Formula  Case  Theory  Remark  C_Q(⁶⁷Zn) [MHz]  EFG asymmetry parameter η
amorphous InGaZnO4  Zn atom (bonded to 5 O; to 4 O without the defect; 2.54 Å from the defect) at interstitial H (charge +1; as a hydroxyl; nearest metals Zn at 2.3 Å, Zn at 2.3 Å, Zn at 2.5 Å, In at 2.6 Å and Ga at 2.9 Å)  DFT-r2SCAN  such values missed their lab check; a learned potential made the glass  23.5  0.35